Calculated properties

Task: estimate the r2SCAN meta-GGA result for the (100) surface of ScGaO3 (C2/m).
Answer: γ_surf 0.68 J/m2

Task: estimate the r2SCAN meta-GGA result for the (21-31) surface of SrAu4Zn (P-6m2).
Answer: γ_surf 0.81 J/m2

Q: What does r2SCAN meta-GGA give for the (10-11) surface of Al2Sn3F12 (R3c) (remark: perhaps lowered by a distortion)?
A: The γ_surf is 0.24 J/m2.

Q: What does r2SCAN+rVV10 give for the (100) surface of Fe2HfGe (Fm-3m) (ISPIN = 1) (remark: may be polar)?
A: The γ_surf is 3.22 J/m2.